Computed values

| Formula | Space group | Case | Functional | Result |
|---|---|---|---|---|
| ordered PtSe1.75Te0.25 | P3m1 | - | HSE06+D3(BJ) | electronic DOS in a window of about ±0.4 eV centered on the Fermi energy 0.210 states/eV per atom |
| SnSc3O2 | P6_3/mmc | - | DFT (LDA) | electronic DOS in a window of about ±0.4 eV centered on the Fermi energy 0.488 states/eV per atom |
| Al6MnLa | P4/mmm | antiferromagnetic order between adjacent (110) planes | DFT-r2SCAN | electronic DOS in a window of about ±0.4 eV centered on the Fermi energy 0.457 states/eV per atom; largest atomic spin magnetic moment 2.873 μ_B; energy difference ΔE with respect to the ferromagnetically initialised state 142.0 meV per Mn atom |
| triclinic copper tungstate | P-1 | (001)-plane biaxial strain: -1.2% | WC | electronic DOS in a window of about ±0.4 eV centered on the Fermi energy 0.392 states/eV per atom |